Calculated properties

Formula	Symmetry	System	Theory	Conduction-band effective mass [m₀]	experimental value
HfGeSi2O8	Pmmm	-	DFT (PBE)	0.51	-
Rh2O3(II)-type Ga2O3	-	(001) in-plane biaxial strain of +1.2%	DFT (PBEsol)	0.20	unstrained Ga2O3 (β, C2/m): electron mass = 0.28 m_e